Ta5WAl2C4 (tantalum tungsten aluminum carbide) in No. 164 was studied in HSE, where its density of states N(E) averaged over approximately EF ± 0.4 eV equals 0.249 states/eV per atom.

As1 Ru1 Te1 in No. 14 was studied in GGA-PBEsol, where its calculated energy gap equals 0.87 eV.

Within HISS, the (10-10) surface of intermetallic Pd2NiAu in No. 166 (4.0 Å thick) (remark: doubtful: it includes the strain energy of another functional's geometry) is found to have a surface energy γ of 1.46 J m-2.

Within r²SCAN, a neutral O vacancy (V_{O}) in BaOsFeO6 (barium osmium iron oxide) in No. 149 (relative to the pure elements, supercell of 27 atoms) (remark: doubtful: the cells may be in different spin or electronic states, so their differences needn't come from the stated change) is found to have an E_f of 2.26 eV.

Ag incorporated on the Si sublattice (Ag_{Si}) in Ge2 Hf1 O8 Si1 in No. 6 (on 1 of 4 sublattice sites) was studied in PET-OMat-S+D3(BJ) (machine-learned potential), where its substitution energy E_sub equals 8.94 eV.

HfTa3Sb4 (hafnium tantalum antimonide) in No. 146 was studied in mBEEF, where its density of states N(E) averaged over approximately EF ± 0.4 eV equals 0.588 states/eV per atom and its ΔH_mix relative to HfSb (P213) and TaSb (P213) equals 2.663 meV per atom.

Within GGA-PBEsol, a neutral Ga vacancy (site 1 of 6) in InGa6P5As2 in R3m (42-atom cell, from the pure elements) (remark: doubtful) is found to have an E_f of 4.17 eV.

In substituting for Ag (6-fold site) in Zr3Ag3S8 in R-3m (1 in 6) was studied in r²SCAN+SOC, where its density of states N(E) averaged over approximately EF ± 0.4 eV equals 0.043 states/eV per atom.